Compound	Space group	Case	Theory	Mean surface energy [J/m²]	Mean tensile surface stress averaged over directions [N/m]
InMgY (0001)	P-62m	Y₃In-terminated, with Mg₃In₂ beneath and, on the other side, Mg₃In₂-terminated, with Y₃In beneath	DFT-r2SCAN	1.30	0.4